Compound & Symmetry & System & Functional & Remark & Electron affinity (EA) [eV] & experiment \\
\hline
(101)-oriented tetragonal CdP$_{2}$ surface & - & top layer CdP, then P, from the bulk band edges & HSE06 & - & 3.37 & - \\
CsHSi2O5 & Pnma & (001) surface, ending in half a plane of H over Cs, from the bulk band edges & HSE06 & - & 0.07 & - \\
(001)-oriented Zn$_{3}$Mn$_{3}$O$_{8}$ surface & #12 & top layer Zn, then O, from the bulk band edges & r2SCAN & - & 5.16 & - \\
(100)-oriented beta-BeO surface & - & top layer BeO, then BeO, from the bulk band edges & HSE06 & - & -0.88 & BeO (P63mc): electron affinity 1.5 eV \\
(20-1)-oriented Ba$_{2}$Pd(AsO$_{4}$)$_{2}$ surface & #12 & top layer Ba, then O, from the bulk band edges & HSE06 & - & 1.94 & - \\
Ca2AlTaO6 & P21/c & (010) surface, ending in 2 O over Ca, from the bulk band edges & HSE06 & - & 2.04 & - \\
(001)-oriented SrTm$_{2}$O$_{4}$ surface & #62 & top layer O, then O and Sr, from the bulk band edges & HSE06 & 4f levels left out & 0.92 & - \\
(101)-oriented BaLa$_{2}$MnS$_{5}$ surface & #140 & top layer S, then BaMn, from the bulk band edges & r2SCAN & - & 2.80 & - \\
(100)-oriented xenotime YPO$_{4}$ surface & - & top layer O, then YPO$_{2}$, from the bulk band edges & HSE06 & - & 0.96 & - \\
(001)-oriented BS$_{2}$ surface & #14 & top layer BS$_{2}$, then BS$_{2}$, from the bulk band edges & HSE06 & - & 3.23 & - \\
(100)-oriented Mn$_{5}$O$_{8}$ surface & #12 & top layer Mn, then 4 O, from the bulk band edges & r2SCAN+U & - & 3.24 & - \\
(0001)-oriented MnPt$_{3}$Se$_{8}$ surface & #166 & top layer 4 Se, then MnPt$_{3}$, from the bulk band edges & HSE06 & - & 5.26 & - \\
Y3VO7 & C2221 & (001) surface, ending in Y over 3 O, from the bulk band edges & HSE06 & - & 1.90 & - \\
(101)-oriented Nb$_{2}$RuPtSn$_{2}$ surface & #122 & top layer NbSn, then Pt, NbSn and Ru, from the bulk band edges & HSE06 & - & 3.63 & - \\
(102)-oriented Cu$_{2}$BeSiSe$_{4}$ surface & #121 & top layer Cu$_{2}$BeSiSe$_{4}$, then Cu$_{2}$BeSiSe$_{4}$, from the bulk band edges & HSE06 & - & 3.95 & - \\
(112)-oriented AgGaGeO$_{4}$ surface & #82 & top layer a half layer of O, then 2 O and AgGaGe, from the bulk band edges & r2SCAN & - & 5.69 & - \\
WO(SO4)2 & P21/c & (100) surface, ending in O over O, from the bulk band edges & r2SCAN+rVV10 & - & 5.20 & - \\
(111)-oriented BaS$_{3}$ surface & #18 & top layer S, then Ba, from the bulk band edges & r2SCAN+rVV10 & - & 3.48 & - \\
(110)-oriented MgGe$_{2}$O$_{5}$ surface & #2 & top layer O, then O, O and O, from the bulk band edges & HSE06 & - & 4.18 & - \\
(11-20)-oriented hexagonal CaAl$_{2}$O$_{4}$ surface & - & top layer O, then 2 Al, from the bulk band edges & HSE06 & - & 2.48 & - \\
(100)-oriented K$_{2}$Mn(SO$_{4}$)$_{2}$·2H$_{2}$O surface & #2 & top layer O, then O, O and H, from the bulk band edges & HSE06 & - & 0.76 & - \\
(10-12)-oriented YMgCuP$_{2}$ surface & #156 & top layer P, then Mg, from the bulk band edges & r2SCAN & - & 3.36 & - \\
(331)-oriented cubic HgF$_{2}$ surface & - & top layer F, then Hg, from the bulk band edges & HSE06 & - & 5.94 & - \\
(001)-oriented WMo$_{2}$O$_{6}$ surface & #136 & top layer Mo, then 2 O, from the bulk band edges & HSE06 & - & 2.23 & - \\